Simulation summary

scandium monosilicide [Cmcm], random distribution of silicon vacancies, starting from ferromagnetic order, with defects on 12% of silicon positions, or 6.2 out of 100 sites in the crystal; LDA on PBEsol geometries (remark: from only two cells; relaxed without spin); site-averaged absolute magnetic moment 0.00 μB; max. abs. site magnetic moment 0.00 μB
cobalt monosilicide [P213], boron atoms randomly occupying silicon lattice sites, starting from ferromagnetic order, with defects on 24% of silicon positions, or 12.0 out of 100 sites in the crystal; r2SCAN on PBEsol geometries (remark: this functional tends to overestimate metals' moments); site-averaged absolute magnetic moment 0.18 μB; max. abs. site magnetic moment 0.91 μB
cobalt metal [P63/mmc], O atoms randomly occupying interstitial sites, 3.1 defects per 100 lattice sites, initialized ferromagnetically; r2SCAN on PBEsol geometries (remark: this functional tends to overestimate metals' moments); site-averaged absolute magnetic moment 1.75 μB; max. abs. site magnetic moment 1.86 μB
nickel monoaluminide [Pm-3m], tantalum atoms randomly occupying aluminum lattice sites, starting from ferromagnetic order, with defects on 12% of aluminum positions, or 6.1 out of 100 sites in the crystal; LDA on PBEsol geometries; site-averaged absolute magnetic moment 0.00 μB; max. abs. site magnetic moment 0.00 μB
amorphous Ni5Al3 (a-Ni5Al3), quenched melt, initial moments set parallel; LDA on PBEsol geometries (remark: a learned potential made the glass); mean on-site moment magnitude 0.00 μB; largest per-atom magnetic moment in magnitude 0.00 μB
ruthenium monoaluminide [Pm-3m], anti-site disordering, Bragg–Williams order parameter 0.91, with 1 for perfect order and 0 for complete disorder, initialized ferromagnetically; LDA on PBEsol geometries; site-averaged absolute magnetic moment 0.02 μB; max. abs. site magnetic moment 1.16 μB